Calculated properties

amorphous Ga-Zn oxide (Ga:Zn = 1:5), O atom (bonded to 4 Zn at 1.93 to 2.05 Å), defect-free, quenched sample 5 / r2SCAN with semicore states (remark: such values missed their lab check; a learned potential made the glass) / C_Q(¹⁷O) 2.78 MHz
non-crystalline In–Ga–Zn oxide with [In]:[Ga]:[Zn] = 1:2:1, O atom (bonded to 1 In and 2 Ga; 3.59 Å from the defect) at an O vacancy (charge +2; the missing O was bonded to 1 In, 1 Ga and 1 Zn; nearest metals Zn at 2.4 Å, Ga at 2.8 Å, In at 2.9 Å, Ga at 3.1 Å and Ga at 3.2 Å) / HSE06 on r2SCAN geometries (remark: such values missed their lab check; a learned potential made the glass; the sign means little, as η is near 1) / C_Q(¹⁷O) -3.99 MHz
amorphous InGaZnO4 (cooled at 3 K/ps), O atom (bonded to 2 In and 1 Ga; 3.28 Å from the defect) at an O vacancy with one H 2.9 Å away (charge -1; as H on metal; the missing O was bonded to 3 In; the metals nearest to the vacant site are In at 1.9 Å, In at 1.9 Å, In at 2.0 Å, Zn at 2.9 Å and Ga at 3.5 Å) / LAK on r2SCAN geometries (remark: such values missed their lab check; a learned potential made the glass; metals trap two of the electrons, and in HSE06 such forms are almost never as stable as charge +1; includes a lasting rearrangement of the glass) / C_Q(¹⁷O) 4.96 MHz
non-crystalline In–Ga–Zn oxide with [In]:[Ga]:[Zn] = 3:2:1, O atom (bonded to 4 In; 3.33 Å from the defect) at interstitial H (charge +1; as a hydroxyl; nearest metals In at 2.5 Å, In at 2.5 Å, In at 2.6 Å, In at 3.1 Å and Ga at 3.3 Å) / HSE06 on r2SCAN geometries (remark: such values missed their lab check; a learned potential made the glass) / C_Q(¹⁷O) -1.91 MHz
non-crystalline In–Ga–Zn oxide with [In]:[Ga]:[Zn] = 3:1:1, O atom (bonded to 3 In and 1 Zn; 2.77 Å from the defect) at interstitial H (charge -1; as H on metal; nearest metals Zn at 1.9 Å, In at 1.9 Å, In at 2.1 Å, In at 3.1 Å and In at 3.2 Å) / r2SCAN (remark: such values missed their lab check; a learned potential made the glass; usually not the lowest form at this charge; includes a lasting rearrangement of the glass) / C_Q(¹⁷O) 2.67 MHz / EFG asymmetry parameter η 0.56
amorphous In-Ga-Zn oxide (In:Ga:Zn = 2:3:1), O atom (bonded to 1 In, 1 Ga and 1 Zn; to 1 In, 2 Ga and 1 Zn without the defect; 2.88 Å from the defect) at interstitial H (charge -1; as a hydroxyl; nearest metals Ga at 2.4 Å, Ga at 2.8 Å, Zn at 2.8 Å, In at 2.9 Å and In at 3.1 Å) / HSE06 on r2SCAN geometries (remark: such values missed their lab check; a learned potential made the glass; it may ionize in a larger cell; metals trap two of the electrons, and in HSE06 such forms are almost never as stable as charge +1; includes a lasting rearrangement of the glass) / C_Q(¹⁷O) 5.54 MHz
a-In-Zn-O (cation ratio In:Zn = 1:5), O atom (bonded to 2 In and 2 Zn; 3.60 Å from the defect) at an O vacancy (charge +2; the missing O was bonded to 1 In and 3 Zn; nearest metals Zn at 2.4 Å, Zn at 2.5 Å, Zn at 2.7 Å, Zn at 3.1 Å and In at 3.1 Å) / HSE06 on r2SCAN geometries (remark: such values missed their lab check; a learned potential made the glass; includes a lasting rearrangement of the glass) / C_Q(¹⁷O) -1.86 MHz
amorphous In-Ga oxide (In:Ga = 1:1), O atom (neighbours In at 2.05 Å (which has 4 O), In at 2.16 Å (5 O), In at 2.31 Å (6 O), In at 2.35 Å (6 O); 2.18 Å from the defect) at an O vacancy (charge +2; the missing O was bonded to 3 In and 1 Ga; nearest metals In at 2.4 Å, In at 2.4 Å, Ga at 2.5 Å, In at 2.6 Å and Ga at 3.1 Å) / LAK on r2SCAN geometries (remark: such values missed their lab check; a learned potential made the glass; includes a lasting rearrangement of the glass) / C_Q(¹⁷O) 1.49 MHz / EFG asymmetry parameter η 0.63